Simulation summary

1. Ti5Nb2 [C2/c], (001) surface, 5.4 Å film: hybrid DFT (HSE06) calculated band gap 0.00 eV
2. LaRhSn3 [I4mm], (100) surface, 7.1 Å film: PET-MAD-S 1.6 (machine-learned potential) surface energy 0.86 J/m²
3. BaMg2 intermetallic [P6_3/mmc, hexagonal], neutral Mg-site vacancy (6-fold site), 36-atom simulation cell: SCAN density of states within about 0.4 eV of the Fermi level 0.805 states/eV per atom
4. Al2SiTe [I-42d, tetragonal], (110) surface plane, slab thickness = 18.9 Å: DFT (r2SCAN) electron affinity 4.29 eV
5. ordered In0.125Al0.875N [Cm, monoclinic], neutral In self-interstitial, 32-atom simulation cell: DFT (r2SCAN) calculated widest gap near the Fermi level 1.722 eV, calculated gap between filled and empty levels 0.000 eV
6. ordered InAs0.5Sb0.5 [Pmc2_1, orthorhombic], (110) surface plane, slab thickness = 7.7 Å: hybrid DFT (HSE06) ionization potential 5.11 eV
7. InSeO3F [P-1, triclinic]: WC hole mass (harmonic mean over directions) 1.907 m_e
8. zinc metasilicate (ZnSiO3) [Ibam, orthorhombic], Sn substitutional on Si, doped with 8.33% tin: BLYP calculated widest gap near the Fermi level 3.081 eV, calculated gap between filled and empty levels 3.081 eV
9. ilmenite-type magnesium titanate, (10-11) surface plane, slab thickness = 12.5 Å: hybrid DFT (HSE06) surface energy 1.39 J/m²
10. tetragonal rutile vanadium dioxide, Ti substitutional on vanadium, on 1 of 8 sublattice sites: hybrid DFT (HSE06) (remark: doubtful: the cells may be in different spin or electronic states, so their differences needn't come from the stated change) substitution energy -2.46 eV
11. Nb2CrPt9 intermetallic [P4/mmm, tetragonal], neutral Pt-site vacancy (site 3 of 4), 24-atom simulation cell: DFT (PBEsol) density of states within about 0.4 eV of the Fermi level 0.639 states/eV per atom, spin polarisation near the Fermi level 37.76 %, net spin moment of the cell 8.299 μB, largest spin moment on one atom 3.393 μB
12. chalcopyrite silver thiogallate: hybrid DFT (HSE06) calculated widest gap near the Fermi level 2.272 eV, calculated gap between filled and empty levels 2.272 eV [observed: band gap 2.62 eV (298 K)]